First-principles data

In6Ga6S6TeSe5 (P31m) | DFT (LDA) (remark: doubtful: it includes the strain energy of another functional's geometry) | E_mix (ref. InGaSSe and InGaSTe, both P-6m2): 0.514 meV atom⁻¹
WSSe (R3m), sheet, 1 monolayer | PBE+D3(BJ) (remark: doubtful) | CBM depth below vacuum: 3.9 eV